Calculated properties

When the (10-10) Ti5Co surface (space group P63/mmc, no. 194) (4.7 Å film) is calculated with BEEF-vdW, the density of states within about 0.2 eV of the Fermi level is 1.688 states/eV per atom. We ran PBEsol on a (001)-oriented film of Sr3Rh4Zn2 (about 8 Å thick (on the ordered crystal's own axes), with Pt for the outermost Rh) (remark: doubtful) and found that its density of states within about 0.2 eV of the Fermi level is 0.734 states/eV per atom.